DFT results

Compound	Case	Functional	Remark	Energy of substitutional Mg above the most favourable Mg configuration there [eV]	Energy of substitutional Mg paired with an Cu-site vacancy, relative to the lowest-energy Mg state there [eV]
diffusive transport of magnesium along the Cu(111)/TiN(111) coincidence interface (TiN terminated by Ti)	matched at 4:3 surface cells, rotated by 30°, TiN strained by -2.4% and -2.4%	DFT-PBEsol	the same calculation in r2SCAN missed its lab check; an idealized interface	0.00	0.81